DFT results

With r²SCAN, we obtain for Ni7GaP2 (I4/mmm) a width of the hyperbolic region of 0.00 eV and a mean interband ε″ (800–2500 nm) of 44. Calculations on Mg2Zn2As3 (C2/m) with r²SCAN yield a theoretical band-gap energy of 0.29 eV. With r²SCAN, we obtain for La2Ni6ZnGe (C2/m, No. 12) an average partial charge on lanthanum by Bader partitioning of 1.51 e, an average partial charge on nickel by Bader partitioning of -0.43 e, an average partial charge on zinc by Bader partitioning of -0.12 e and an average partial charge on germanium by Bader partitioning of -0.33 e. Calculations on P4N3Cl11 (R3) with r2SCAN+rVV10 yield a P 3p electron count per atom (filled states) of 1.5, a mean energy of the filled phosphorus 3p states measured from the valence band edge of -6.76 eV, a N 2p electron count per atom (filled states) of 4.1, a mean energy of the filled nitrogen 2p states measured from the valence band edge of -3.56 eV, a Cl 3p electron count per atom (filled states) of 5.2 and a mean energy of the filled chlorine 3p states measured from the valence band edge of -3.49 eV.